Calculated properties

Task: estimate the MACE-MPA-0 (machine-learned potential) result for Mn12W2CrFe (Imm2).
Answer: E_f 0.05 eV atom⁻¹

Q: What does r2SCAN+rVV10 give for a neutral S vacancy (V_S) in radium silver tin sulfide (RaAg2SnS4) (I222, orthorhombic) (simulation box of 32 atoms)?
A: The calculated largest energy gap near the Fermi level is 1.233 eV and the calculated gap between the highest occupied and lowest unoccupied levels is 1.233 eV.

Task: estimate the MACE-MPA-0 (machine-learned potential) result for Cu2SiTe3 (Cc, monoclinic).
Answer: E_f -0.10 eV atom⁻¹

Q: What does MGGAC give for a neutral interstitial Li atom (Li_i) in scandium chromium aluminum oxide (ScCr2AlO6) (R3, rhombohedral) (simulation box of 40 atoms)?
A: The calculated largest energy gap near the Fermi level is 1.643 eV and the calculated gap between the highest occupied and lowest unoccupied levels is 0.092 eV.